Crystal	Symmetry	Theory	Net moment [μB per atom]
K2NaCrF6	Fm-3m	LDA	0.3
Zr3VS8	R-3m	rVV10	0.1
Ca2MnO3	Immm	PBEsol	0.8
CoAg2Al2	I4mm	vdW-DF2	0.1